| formula | symmetry | case | theory | remark | result |
|---|---|---|---|---|---|
| IrNi2Cu(110) surface | #47 | 6.3 Å thick layer | PW91 | - | work function 4.98 eV |
| ordered HgSe0.5Te0.5(110) surface | #26 | 3.9 Å thick layer | DFT-PBEsol | - | surface energy 0.15 J/m² |
| CrPAs(100) surface | #12 | 14.6 Å thick layer | DFT (r2SCAN) | doubtful | density of states within about 0.2 eV of the Fermi level 0.406 states/eV per atom |
| ordered Sn0.1Si0.4Ge0.5 | #8 | aluminum atom occupying a silicon lattice site (site 4 of 4), substituted fraction x = 1/12 | PET-OMAD-S (machine-learned potential) | - | substitution energy 0.13 eV |